Simulation summary

At the LDA level, zinc-blende SZn(110) surface (5.7 Å film) (remark: doubtful: it includes the strain energy of another functional's geometry) shows a surface energy of 0.7 J/m².